When the (100) surface plane of PtCu<sub>3</sub> (No. 139) (5.6 Å slab) is calculated with DFT (r2SCAN), the surface energy γ is 1.91 J m⁻².